DFT results

DFT-PBEsol predicts that the band of the O-H stretch of hydrogen-bonded OH bonded to Si (one mode per cell) at the reacting site before the step O-Ru(C5H5)* + HCOOH → O-Ru(O2CH)* + CpH (earlier: RuCp2 binds at O-H and loses Cp as CpH) on (101) surface of α-cristobalite SiO2 with 4.9 Q³ silanols/nm² (slab model with a cell area of 1.6 nm²) (remark: not checked against measurements; rough, from few k-points) has an infrared intensity (per cell, summed over both in-plane directions) of 1500 km/mol.